Calculated properties

GaP (F-43m) with Te on 6.25% of the P sites (1.5×10²¹ cm⁻³), periodic array of neutral dopants, at the undoped r2SCAN lattice, no spin-orbit coupling | r²SCAN (remark: not checked against measurements) | conduction band energy at the L point with respect to the CBM in the pristine host 0.186 eV | change in L-valley energy upon doping, measured from the conduction band edge 0.089 eV | Γ-valley offset from the conduction band edge in the undoped material 0.485 eV | Δ(EΓ − Ec) of the Γ conduction valley on doping 0.179 eV
c-HfO₂ (111) slab in vacuum (Fm-3m, 5 cation layers), H₂O adsorbed on both faces, 2 per 44 Å² on each | r2SCAN+rVV10 (remark: not checked against measurements; the film left that phase as it relaxed, and what it became depends on the search; sensitive to the arrangement of H) | abs(E_vac(top face) − E_vac(bottom face)) 0.93 eV
rock-salt MgO, Al_Mg-B_Mg, defect charge of +2 | r²SCAN | average Bader charge of 2 O atoms 1.6 Å from the defect center -1.65 e | Bader charge on a single O atom at 1.9 Å from the defect centre -1.66 e | Bader charge on a single O atom at 2.5 Å from the defect centre -1.68 e | average Bader charge of 3 O atoms 2.7 Å from the defect center -1.65 e | Bader charge on a single O atom at 2.9 Å from the defect centre -1.68 e | Bader charge on a single Mg atom at 3.1 Å from the defect centre 1.68 e
In-Ga-O in the amorphous phase (In:Ga at. ratio 1:2), H atom (neighbours Ga at 1.55 Å (which has 3 O); nearest O at 2.48 and 2.65 Å) at an O vacancy holding two H (charge 0; as two H on metals; the missing O was bonded to 2 Ga; nearest metals Ga at 1.7 Å, Ga at 1.9 Å, Ga at 2.6 Å, In at 3.4 Å and In at 3.5 Å) | LAK on r2SCAN geometries (remark: such values missed their lab check, which had only other elements; a learned potential made the glass; includes a lasting rearrangement of the glass) | electric quadrupole coupling constant C_Q of the ²H nucleus 0.085 MHz | asymmetry parameter of the nuclear quadrupole interaction 0.10
monoclinic ZrO₂, Sr_Zr-Vac_O, +1 charge state, spin-1/2, at the O site with 3 Zr neighbors at an average distance of 2.09 Å, near-C1 symmetry | HSE06 (remark: this charge is never the stable one) | total spin population on the O atoms 1.03 electrons | total spin population on the Sr atoms 0.00 electrons | total spin population on the Zr atoms -0.04 electrons
In-Ga-Zn oxide (amorphous, 2:3:1 metal atomic ratio), In atom (with a share of the trapped electrons; neighbours O at 2.31, 2.39, 2.41 and 2.45 Å; nearest metal Ga at 3.32 Å; 2.78 Å from the defect) at interstitial H (charge -1; as a hydroxyl; nearest metals Zn at 2.4 Å, Ga at 2.6 Å, In at 2.7 Å, In at 2.8 Å and Ga at 3.0 Å) | r²SCAN (remark: a learned potential made the glass; it may ionize in a larger cell; metals trap two of the electrons, and in HSE06 such forms are almost never as stable as charge +1) | defect-induced increase in the s-electron population of the atom's sphere 0.33
4H-SiC (P63mc), Ir on Si's site, 4H polytype, charge -2, spin 3/2, on the hexagonal site of Si, about C3v symmetry, nucleus: C with 4 Si at 1.88 to 1.90 Å, 4.77 Å from the atom with the most spin, mean of 3 alike | DD-PBE0 on HSE06 geometries | isotropic ¹³C hyperfine coupling constant 6.79 MHz | ¹³C anisotropic hyperfine parameter b (A∥ = a + 2b) 0.73 MHz | integrated spin magnetization in the atom's Voronoi volume 0.021 electrons
TiSi (Pnma), interstitial I, another low site, I takes a site of Si and pushes that atom out, I next to 7 Ti and 4 Si, host Si displaced off the lattice sites, 0.10 Å from the nearest ideal Si site | RPBE on rescaled r2SCAN geometries (remark: not checked against measurements; the lowest interstitial has a host atom off its site, which may take a high barrier to reach; the small cell strains the interstitial, raising its energy) | energy above the r2SCAN ground-state configuration (I coordinated by 7 Ti and 4 Si, host Si displaced from its lattice position, ZPE not included) 0.10 eV
corundum (Al₂O₃), Cr_Al, charge -2, spin 5/2, about C3 symmetry, nucleus: Al with 6 O at 1.78 to 2.00 Å, 3.85 Å from the atom with the most spin, mean of 3 alike | PBEsol on HSE06 geometries (remark: the isotropic part lacks core polarization) | isotropic hyperfine parameter a for ²⁷Al 2.27 MHz | b(²⁷Al) = (A∥ − A_iso)/2 0.33 MHz
bare θ-TaN(0001), ending in Ta, ordered monolayer of the phosphonic acid C8H19O3P (R-PO(OH)2 → RPO3H* + ½ H2, R = octyl), grafting density 3.36 molecules/nm², 1 per simulation cell | BEEF-vdW on rev-vdW-DF2 geometries (remark: not checked against measurements; the uncoated surface has a lower, rebuilt form; a packing that reacted further is lower, so the layer may not last) | SAM formation energy per molecule vs the unfunctionalized surface and gas-phase precursor (negative if exothermic) -3.00 eV
free-standing La₂O₃ (101̄1) thin film of 6 cation layers (hexagonal, P-3m1), hkl for a 3.9 × 3.9 × 6.1 Å cell, 2×1 in-plane cell, +3 HF per face per 55 Å² | PBEsol on r2SCAN+rVV10 geometries (remark: not checked against measurements) | surface energy per unit area (mean of both faces, relative to the crystal and free HF at 0 K) -0.9 J m⁻² | energy relative to bulk h-phase (P-3m1) and molecular HF at 0 K -269.5 meV per cation | mean HF uptake energy per molecule, relative to the adsorbate-free film (negative if downhill) -2.437 eV
HCOOH on Ru(0001) with 1.3 hfac nm⁻² preadsorbed, 1.59 nm² cell, hfac: hexafluoroacetylacetonate | rev-vdW-DF2 (remark: this method missed its lab check on clean surfaces; an adsorbed state may be short-lived; the clean surface's cell may differ in width) | ΔΔE_ads vs. clean surface (positive = weaker binding) -0.30 eV
the reaction Si3H8* → SiH3SiHSiH3* + H* on Ni/Si-terminated NiSi(010) (axes b < a < c) | r2SCAN+rVV10//rev-vdW-DF2 (remark: not checked against measurements; an adsorbate has partly split; the surface itself rearranges) | reaction energy for separately adsorbed reactants and products -1.33 eV
ruthenium impurity at the CSL Σ9 (114)[11̄0] symmetric tilt boundary in fcc copper, solute concentration at the boundary of 1 atom/1.08 nm² | r²SCAN (remark: only its sign was checked against measurements) | Rice-Wang change in work of separation per solute atom, solute at its most stable site on either fracture surface (negative if embrittling) 0.37 eV | ΔW_sep (solute at its lowest-energy fracture-surface site) 0.05 J m⁻²
additional iridium atom in the amorphous Zr₂Al₂O₇ matrix, charge state q = +1, electron chemical potential at midgap, average over the cells' most stable sites | PBEsol on r2SCAN geometries (remark: not checked against measurements; a learned potential made the glass) | incorporation energy with respect to bulk Ir 2.77 eV | solution energy relative to an isolated Ir atom -5.60 eV
SiH2I2 adsorbed on Si-terminated CoSi2(111) precovered with 3.4 (EtCp) per nm², 1.49 nm² cell | optB88-vdW//rev-vdW-DF2 (remark: the same calculation in rev-vdW-DF2 missed its lab check on clean surfaces; the layer has a lower arrangement that the search missed; the clean surface's cell may differ in width) | ΔΔE_ads vs. clean surface (positive = weaker binding) -0.03 eV
antipolar orthorhombic (Pbca) ZrO2 with Sr on 6.25% of the cation sites and Nb on 12.5% of the cation sites, stress-free, one quasi-random Zr26Nb4Sr2O64 cell | LDA (remark: not checked against measurements) | theoretical VBM–CBM gap (counting any defect levels) 2.6 eV
amorphous InGaZnO4 of low density (5.53 g/cm³), Zn atom (neighbours O at 1.89, 2.00 and 2.00 Å; H at 1.66 Å; nearest metal Zn at 2.79 Å; 1.66 Å from the defect) at two interstitial H from a split H2 (charge 0; as one H on metal and a hydroxyl; the metals nearest to either H are Zn at 1.7 Å, Zn at 1.7 Å, Zn at 2.3 Å, Ga at 2.4 Å and Ga at 2.6 Å) | HSE06 on r2SCAN geometries (remark: such values missed their lab check; a learned potential made the glass) | C_Q (e²qQ/h) of ⁶⁷Zn -13.6 MHz | asymmetry parameter of the nuclear quadrupole interaction 0.40
Si(100)(2×1) with two Cl atoms per dimer (one on each Si), etch step (*Ge)(*Si)SiCl2 + Cl(g) → (*Ge)SiCl3 + *Si• (Cl• breaking the Si-Si back bond; once the site has reacted with 1 Cl2; Ge in place of one of the site's Si neighbours), 1.18 nm² supercell | RPBE//r2SCAN+rVV10 (remark: not checked against measurements; includes the strain of a crowded layer; other bonds change too; without the halogen atom's spin-orbit coupling) | ΔE_rxn from isolated reactants to product -1.48 eV
hydroxylated α-cristobalite SiO₂(101) (single silanols, 4.9 OH/nm²), C atom (in C2H7GaN; bonded to 3 H and C) of the adsorbed product of the step O-GaEt2* + NH3 → O-GaEt(NH2)* + C2H6 (earlier: GaEt3 binds at O-H and loses Et as C2H6), 0.61 nm⁻² coverage | r2SCAN ΔSCF on r2SCAN+rVV10 geometries (remark: its lab check passed, but had no case like this; the product may have lower forms) | EB(C 1s) (adsorbate-free surface E_vac = 0, calibrated to one experimental line) 290.32 eV
clean Si(001)-2×1 with +3.0% in-plane biaxial strain, reaction S (adatom) + Si (top layer) → S (top layer) + Si (adatom) (an adatom's exchange into the top layer), surface cell area 2.51 nm² | r2SCAN+rVV10 (remark: not checked against measurements; a bare dimer is flat rather than buckled in some state; on this stretched face a flat dimer may be lower) | reaction energy ΔE 1.35 eV | reaction energy for forming the product at the most favourable site found 0.85 eV
gaseous Y(NH2)3, name: triamidoyttrium | G0W0@ωB97X-D3(BJ)//ωB97X-D3(BJ) (remark: not checked against measurements) | binding energy of occupied level 1 counted down from the HOMO, degenerate levels counted once 8.7 eV | binding energy of occupied level 2 counted down from the HOMO, degenerate levels counted once 9.0 eV | binding energy of occupied level 3 counted down from the HOMO, degenerate levels counted once 11.5 eV | binding energy of occupied level 4 counted down from the HOMO, degenerate levels counted once 12.3 eV | binding energy of occupied level 5 counted down from the HOMO, degenerate levels counted once 15.2 eV | binding energy of occupied level 6 counted down from the HOMO, degenerate levels counted once 24.8 eV
(0001)-oriented beta-Si₃N₄ with surface concentrations of 6.0 OH/nm2 and 6.0 NH/nm2, reaction O-H* + Si2Cl6 → O-Si(SiCl3)Cl2* + HCl (first ligand exchange; SiCl3 = trichlorosilyl), 1.50 nm² surface cell | r2SCAN+rVV10 (remark: not checked against measurements) | energy of the separated products relative to the separated reactants -0.48 eV
Si on Ga's site with added H near the interface of Al2SiO5 on GaN(0001), 3.5 Å into the GaN from interface 1, the Ga face, (0001), of GaN against Al2SiO5 | TASK (remark: one site in one model; the passivant doesn't stay bonded at the defect; the same calculation in HSE06 missed its lab check) | Et − Ev (+2/0), GaN 1.98 eV
gaseous cyclo[CH2CH2CHCHCHCHCHCH], 10 Pa in N₂ diluent (100 Pa) | unimolecular rate theory on ωB97M(2)//PBE0-D3(BJ) (remark: the same calculation in ωB97M-V missed its lab check on main-group rates; faster routes may be missing) | lg(k_upper / s⁻¹) at 100 °C, one-step unimolecular decomposition, sum over channels -17.7 | lg(k_upper / s⁻¹) at 200 °C, one-step unimolecular decomposition, sum over channels -10.4 | lg(k_upper / s⁻¹) at 300 °C, one-step unimolecular decomposition, sum over channels -5.7 | lg(k_upper / s⁻¹) at 400 °C, one-step unimolecular decomposition, sum over channels -2.3 | T at which k_uni,max = 0.01 s⁻¹ (upper bound, all one-step unimolecular decomposition channels) 410 °C
zinc-blende AlAs, O_As, total magnetization (μB): 1 for q = 0, 0 for q = -1 | HISS (remark: such values missed their lab check) | vertical optical transition energy for electron ionization at q = -1 1.69 eV | vertical photoluminescence energy for hole capture at charge -1 0.69 eV
Si₂Cl₆* dissociation to SiCl₂SiCl₃* and Cl* on the Co/Si-terminated CoSi(100) surface with 13.7 preadsorbed Si atoms per nm², 1.17 nm² surface supercell | RPBE//rev-vdW-DF2 (remark: it binds differently on the clean surface) | change in transition-state energy from the clean surface, with both energies relative to the gas 1.09 eV
fourth transition state in the aqueous cleavage of the Si-N bond of SiF3-N(SiH3)2 (a cluster model of silicon nitride) by acetic acid, 3 further explicit waters, etchant at 1 mol/L, associative path; at this point: Si-O forms and 3 H transfers | ωB97M-V/SMD//B3LYP-D4 | bond order (Wiberg) of the Si–N linkage to the departing fragment 0.46 | IAO atomic charge at the Si centre 1.93 e | IAO charge on the leaving N -1.09 e | Si-O WBO (bond being formed) 0.27
In-Ga-Zn oxide (amorphous, 3:2:1 metal atomic ratio), In atom (bonded to 5 O; 2.48 Å from the defect) at an O vacancy (charge 0; the missing O was bonded to 1 In, 1 Ga and 1 Zn; nearest metals Zn at 1.5 Å, Ga at 1.7 Å, In at 2.5 Å, In at 3.1 Å and Ga at 3.4 Å) | LAK on r2SCAN geometries (remark: such values missed their lab check, which had only other elements; a learned potential made the glass) | ¹¹⁵In nuclear quadrupole coupling constant (C_Q) 201 MHz
amorphous In-Ga oxide (In:Ga = 1:1), Ga atom (bonded to 5 O at 1.80 to 2.10 Å), defect-free, quenched sample 5 | r2SCAN with semicore states (remark: such values missed their lab check; a learned potential made the glass) | ⁷¹Ga C_Q -12.5 MHz
reaction MoCl5(g) + 11/2 SiHCl3(g) + H2(g) → MoSi2(s) + 7/2 SiCl4(g) + 15/2 HCl(g) | r2SCAN+rVV10//rev-vdW-DF2 (remark: this method missed its lab check, putting depositions too far uphill) | electronic energy change of the reaction, ΔE 1.25 eV | thermodynamic driving force as ΔG of reaction at 200 °C, each gas at 1 bar -0.59 eV | thermodynamic driving force as ΔG of reaction at 300 °C, each gas at 1 bar -0.96 eV | thermodynamic driving force as ΔG of reaction at 400 °C, each gas at 1 bar -1.32 eV
wurtzite ZnS with Ca on 41.7% of the cation sites, stress-free, one quasi-random Zn28Ca20S48 cell | r²SCAN (remark: not checked against measurements) | lattice parameter a 4.186 angstrom | cell length c 6.155 angstrom